We ran HSE06 on Y<sub>2</sub>NCl<sub>3</sub> (space group C2/c) and found that its theoretical E<sub>g</sub>^dir is 4.97 eV.
We ran HSE06 on K2Pt3S4 (space group Fmmm) and found that its theoretical E<sub>g</sub>^dir is 2.50 eV, its crystallographic density D<sub>x</sub> is 5.97 g cm⁻³ and its E<sub>hull</sub> (compound itself excluded from the hull) is 11 meV per atom.